{"formula": "orthorhombic HNS7", "sg": "Pnma", "xc": "r²SCAN with spin–orbit coupling", "r2SCAN gap with the coupling [eV]": 2.83}
{"formula": "Rb2AgInBr6", "sg": "P21/c", "xc": "r²SCAN with spin–orbit coupling", "r2SCAN gap with the coupling [eV]": 1.34}
{"formula": "triclinic Br8Ge2KSc", "sg": "P-1", "xc": "r²SCAN with spin–orbit coupling", "r2SCAN gap with the coupling [eV]": 2.86}
{"formula": "AgAlSiTe4", "sg": "I-4", "xc": "r²SCAN with spin–orbit coupling", "r2SCAN gap with the coupling [eV]": 1.17}